Calculated properties

r2SCAN predicts that the (0001) surface of AlSi4C4N (R3m) (remark: may be polar) has a γ$_{surf}$ of 3.9 J/m2.

r2SCAN gives Be$_{2}$NiO$_{3}$(1 1 6) surface (P$\bar{4}$m2, tetragonal) (spin-paired calculation) a γ$_{surf}$ of 1.7 J/m2.